| Compound | Space group | System | Functional | Remark | e²qQ/h of ⁷³Ge [MHz] | Site spin magnetisation (Voronoi-cell integration) [electrons] |
|---|---|---|---|---|---|---|
| α-quartz germania | P3_121 | H–H defect pair (H_i–H_i), charge +1, spin 1/2, about C1 symmetry, nucleus: Ge with 4 O at 1.74 to 2.19 Å, with the most spin | r2SCAN on HSE06 geometries | this charge is never the stable one | -60.1 | 0.455 |
| 4H-silicon carbide | - | pair made of a Ge dopant on a Si site and a vanadium dopant on a Si site, 4H polytype, charge 0, spin 1/2, on the hexagonal site of Si and the quasi-cubic site of Si, about Cs symmetry, nucleus: Ge with 4 C at 1.95 to 1.97 Å, part of the defect, 3.14 Å from the atom with the most spin | DD-PBE0 on HSE06 geometries | - | -7.62 | -0.001 |
| alpha-quartz silica | - | Ge–Sn defect pair (Ge_Si–Sn_Si), charge -1, spin 1/2, about C1 symmetry, nucleus: Ge with 4 O at 1.71 to 1.75 Å, part of the defect, 3.0 Å from the atom with the most spin | PBEsol on HSE06 geometries | a lower, rearranged state exists | 35.9 | 0.019 |